Computed values

SnGe(001) slab (Pmma, No. 51), H-passivated thin film, t = 12.5 Å
functional: PBE+D3(BJ)
remark: doubtful
DOS within ~0.2 eV of E$_F$: 0.051 states/eV per atom

InGa$_2$Al$_2$As$_4$P (Cm, No. 8)
functional: MACE-MPA-0 (machine-learned potential)
Voigt–Reuss–Hill shear modulus: 32.37 GPa
E$_{Hill}$: 84.22 GPa
highest zone-center phonon frequency of the computed cell: 391.0 1/cm
formation energy referenced to the Cm phases of InGa$_2$Al$_2$As$_5$ and InGa$_2$Al$_2$P$_5$: 4.164 meV per atom
Poisson's ratio (Hill): 0.301
hardness (Vickers, empirical estimate): 4.888 GPa